Simulation summary

Fe1 Ge1 Sc2 Si1 (Imm2) | MACE-MPA-0 (machine-learned potential) | ΔE_mix vs. Immm FeSc2Si2 and Immm FeSc2Ge2 12.77 meV per atom
Fe2Sc4SiGe3 (Cm) | hybrid DFT (HSE06) (remark: doubtful: it includes the strain energy of another functional's geometry) | ΔE_mix vs. Immm FeSc2Si2 and Immm FeSc2Ge2 -33.19 meV per atom